Computed values

## La$_{3}$AgGeS$_{7}$ in P6$_{3}$, No. 173
HSE06 results
heat of formation: -1.71 eV atom⁻¹